Computed values

We ran DFT-HSE06 on ZnAuAg3 (space group Cm) (remark: doubtful: it includes the strain energy of another functional's geometry) and found that its ΔH_mix relative to Au2Ag3 (C2/m) and Zn2Ag3 (C2/m) is -24.47 meV atom⁻¹.